Computed values

titanium disulfide (TiS2) (No. 164)
functional: PBE+D3(BJ)
remark: without LO-TO splitting
highest Γ-point phonon frequency: 384 cm^-1

CdSnCu2O4 (Imm2)
functional: MACE-MPA-0 (machine-learned potential)
remark: not the ground state; without LO-TO splitting
highest Γ-point phonon frequency: 525 cm^-1

Ag2TaNbO6 (No. 83)
functional: MACE-MPA-0 (machine-learned potential)
remark: without LO-TO splitting
highest Γ-point phonon frequency: 828 cm^-1

In2AsSb (P-4m2), on the lattice of In2PSb
functional: DFT-LDA
remark: without LO-TO splitting
highest Γ-point phonon frequency: 226 cm^-1